Simulation summary

r²SCAN gives an In atom (with a share of the trapped electrons; neighbours O at 2.16, 2.26 and 2.43 Å; nearest metal Zn at 2.92 Å; 3.52 Å from the defect) at interstitial H (charge -1; as a hydroxyl; nearest metals Ga at 2.4 Å, In at 2.7 Å, Ga at 2.7 Å, In at 2.9 Å and Ga at 3.2 Å) in amorphous InGaZnO4 (cooled at 3 K/ps) (remark: such values missed their lab check, which had only other elements; a learned potential made the glass; it may ionize in a larger cell; metals trap two of the electrons, and in HSE06 such forms are almost never as stable as charge +1) a quadrupole coupling constant C_Q of ¹¹⁵In of -289 MHz and an asymmetry parameter η of the electric field gradient tensor of 0.52.

r2SCAN+rVV10//rev-vdW-DF2 gives the reaction CH2CCH* → CHCCH* + H* on Mo(321) (remark: the same calculation in rev-vdW-DF2 missed its lab check) a reaction barrier measured from the adsorbed reactant of 0.57 eV.

transition-state theory on ωB97M-V//r2SCAN+rVV10 predicts that the reaction O-SiH(NMe2)2* + N2O → O-Si(NMe2)2(OH)* + N2 (oxidant's insertion; following O-H* + SiH(NMe2)3 → O-SiH(NMe2)2* + HNMe2; the grafted Si is bonded to one O of the surface) on SiO$_2$(101) surface (α-cristobalite) bearing 4.9 OH/nm² as single silanols (1.63 nm² cell) (remark: not checked against measurements) has a log10 r (r in s⁻¹ per free site), from the gas phase at 1 Torr and 100 °C of -22.1, a log10 r (r in s⁻¹ per free site), from the gas phase at 1 Torr and 200 °C of -16.7, a log10 r (r in s⁻¹ per free site), from the gas phase at 1 Torr and 300 °C of -13.2, a log10 r (r in s⁻¹ per free site), from the gas phase at 1 Torr and 400 °C of -10.7, a log10 k$_{ads}$→TS (k in s⁻¹) at 100 °C of -17.0 and a log10 k$_{ads}$→TS (k in s⁻¹) at 200 °C of -10.7.

ωB97X-D3(BJ) predicts that gaseous MoF3Cl3 (name: trichlorotrifluoromolybdenum) has a zero-point vibrational energy of 0.310 eV, a minimum harmonic frequency ω$_{min}$ of 80 cm-1 and a highest harmonic vibrational frequency of 727 cm-1.

r2SCAN+rVV10 predicts that SiCl4 adsorbed on Si(100)-(2×1), with one Cl on each dimer atom (1.18 nm² cell) has a dipole moment change per cell upon adsorption (positive end outward = positive) of -0.02 e Å, a ZPVE contribution to the adsorption energy of 0.01 eV and an adsorption entropy from harmonic vibrational frequencies at 250 °C and 1 bar of -145 J/(mol K).

optB88-vdW on rev-vdW-DF2 geometries gives an ordered monolayer of the carboxylic acid C12H22O2 (R-COOH → RCOO* + ½ H2, R = undec-10-enyl) on Cu(111) (clean surface) (remark: this kind of calculation missed its lab check) a most favourable monolayer density in terms of energy per molecule (of 3.64, 4.55 and 5.21) of 5.21 molecules/nm².

rev-vdW-DF2 predicts that the CHCHO* fragmentation step giving HCO* + CH* on an Rh(111) slab (remark: not checked against measurements) has a reaction energy relative to isolated adsorbed species, without coadsorbate interactions of -0.35 eV.

r²SCAN predicts that the fcc Cu(111) / fcc Rh(111) junction (the lowest in energy of 3 small samples, listed from the bottom up, matched at 13:12 surface cells, strained by up to 1.1%, each crystal's close-packed rows turned from the last one's by 16°, with about 50% of the atoms exchanged at random between the two interfacial planes) (remark: the mixing is imposed, and needn't be stable) has a Cu–Rh distance of closest approach at the interface with Rh on top of Cu of 2.44 Å.

RPBE//r2SCAN+rVV10 gives the reaction HfBr* + F* + HBr(g) → HfBr2* + HF(g) at a top Hf atom (originally bonded to 5 F and 1 O) on a-HfO$_2$ with an areal fluorine density of 6.7×10¹⁴ cm⁻² (1.19 nm² cell) (remark: not checked against measurements; a state may be metastable; one patch of a glass that a learned potential made; the surface is metastable, as it has a lower form) an energy change on ligand uptake of 0.48 eV.

GGA-PBEsol predicts that the asymmetric 61° (1 $\bar{1}$ 0 1)/(8 $\bar{3}$ $\bar{5}$ $\bar{7}$) grain boundary in hcp Ru (remark: not checked against measurements) has a grain boundary formation energy of 2.29 J/m^2.

r²SCAN gives the Σ3(22$\bar{1}$)/(001)[1$\bar{1}$0] asymmetric tilt GB in bcc W a nearest-neighbour W–W spacing (minimum) of 2.54 Å.

ωB97M-V//ωB97X-D3(BJ) predicts that the gas-phase dissociation C2HCl3⁻ → CCl2CCl + H⁻ (parent molecule: trichloroethylene) (remark: not checked against measurements) has an energy of dissociation at 0 K of 4.40 eV.

r2SCAN+rVV10 predicts that Pca2₁ Hf$_{0.5}$Zr$_{0.5}$O$_2$ with 3.12% Ca on cation sites, compensated by vacancies on 1.56% of O sites (stress-free, one quasi-random Zr16Hf15CaO63 cell) (remark: not checked against measurements) has a bulk modulus (Voigt–Reuss–Hill average) of 216 GPa and a Hill average of the shear modulus, μ$_H$ of 107 GPa.

r2SCAN with HSE06 band edges gives Ti on Nb's site in B-Nb2O5 (C2/c) (remark: such peaks were too low in GaN; this method missed its lab check on levels) a PL peak position for radiative electron capture by the 0 charge state of 2.16 eV.